compound & space group & theory & maximum principal value of the tungsten Born effective charge tensor [e] \\
\hline
inverse trirutile WCr$_2$O$_6$ & #136 & derived from Berry phases for the Born charges (r²SCAN) & 9.38 \\
WTaO$_5$ & #2 & derived from Berry phases for the Born charges (r²SCAN+U) & 8.85 \\